DFT results

Ti2Nb2Ru (space group R-3m); r2SCAN+rVV10; formation energy per atom: -0.2 eV per atom
In2GaAlP3Sb (space group Cm); MACE-MPA-0 (machine-learned potential); formation energy per atom: -0.3 eV per atom